Computed values

Formula; Space group; Method; Calculated VBM–CBM gap [eV]
BiSb₃S₆; P2₁/m; DFT-HSE06; 1.8